{"formula": "B2 MnZn", "case": "double counting: fixed, kelvin: 600", "xc": "r2SCAN+DMFT at 600 K with a fixed double counting", "magnetic ions' share of the states at the poorer edge of the gap by DMFT, taken as 0 if there is no gap or a wide band sets it [%]": 0.00}
{"formula": "VO", "sg": "No. 59", "case": "double counting: following, kelvin: 600", "xc": "r2SCAN+DMFT at 600 K", "magnetic ions' share of the states at the poorer edge of the gap by DMFT, taken as 0 if there is no gap or a wide band sets it [%]": 92}
{"formula": "LiMnSi2O6", "sg": "No. 2", "case": "double counting: following, kelvin: 600", "xc": "r2SCAN+DMFT at 600 K", "magnetic ions' share of the states at the poorer edge of the gap by DMFT, taken as 0 if there is no gap or a wide band sets it [%]": 73}